{"compound": "Ra4AsP3H4", "space_group": "R3m", "method": "DFT-HSE06", "remark": "doubtful: it includes the strain energy of another functional's geometry", "alloy formation enthalpy from the R3m parent compounds RaAsH and RaPH [meV per atom]": 2.042}